oxygen vacancy (V_O) in the vicinity of the Al2O3/GaN(0001) interface, amorphous Al2O3 on GaN(0001) (Ga face), interface no. 1, 3.1 Å from the interface into the Al2O3, site with 3 Al nearest neighbours
functional: HSE06
remark: one site in one model; a metastable level; not converged with the cell's size; a lower structure may be missing; this method missed its lab check; includes rebonding
ε_vert(+1→+2) − E_VBM(GaN): 0.58 eV
ionic relaxation energy in charge state +2 after a vertical transition from charge state +1: 2.29 eV
configuration-coordinate difference ΔQ between the +2 and +1 charge states: 13.5 amu^½ Å

interstitial H near the interface of Si3N4 on the polar faces of GaN, 5.4 Å into the GaN from interface 2, the N face, (000-1), of GaN against Si3N4, bonded to 1 Ga + 1 N at charge +1, bonded to 3 Ga at charge -1
functional: HSE06
remark: one site in one model; a metastable level; the H stays a proton, with its electrons on the stack's own atoms; this method missed its lab check; includes rebonding
ε_vert(-1→0) − E_VBM(GaN): 1.10 eV
ionic relaxation energy in charge state 0 after a vertical transition from charge state -1: 0.86 eV
configuration-coordinate difference ΔQ between the 0 and -1 charge states: 5.6 amu^½ Å

N vacancy near the interface of pseudomorphic Al0.25Ga0.75N on GaN(0001), d = 0.9 Å from interface 2 into GaN, (000-1) N-face of GaN abutting Al0.25Ga0.75N, NN: 1 Al + 3 Ga
functional: HSE06
remark: one site in one model; a metastable level; this method missed its lab check; includes rebonding
ε_vert(+3→+2) − E_VBM(GaN): 1.64 eV
ionic relaxation energy in charge state +2 after a vertical transition from charge state +3: 1.01 eV
ε_vert(+2→+3) − E_VBM(GaN): -0.33 eV
ionic relaxation energy in charge state +3 after a vertical transition from charge state +2: 0.96 eV
configuration-coordinate difference ΔQ between the +3 and +2 charge states: 4.1 amu^½ Å